Computed values

Calculations on NiPtF6 in R-3 with LDA yield a maximum atom-resolved spin moment of 1.585 μB.

With HSE06, we obtain for ScCo in No. 63 (same cell size and shape as YCo) a maximum atom-resolved spin moment of 1.683 μB.

With r2SCAN, we obtain for Cu4As6N12O in No. 217 a maximum atom-resolved spin moment of 0.545 μB.

With BEEF-vdW, we obtain for Li4RhO4 in I4/m a maximum atom-resolved spin moment of 1.716 μB.

Calculations on Sm3S4 in No. 220 with TM yield a maximum atom-resolved spin moment of 5.188 μB.

With v2-sregTM, we obtain for W3MoCu2Co10 in No. 123 (under 7.5 GPa) (remark: doubtful: a reported test of magnetic order or of stability may not show what is said of it) a maximum atom-resolved spin moment of 1.271 μB.

With LDA, we obtain for VSe in Cmcm a maximum atom-resolved spin moment of 2.522 μB.

With HSE03, we obtain for Mo2Re2S3Te5 in No. 156 a maximum atom-resolved spin moment of 0.819 μB.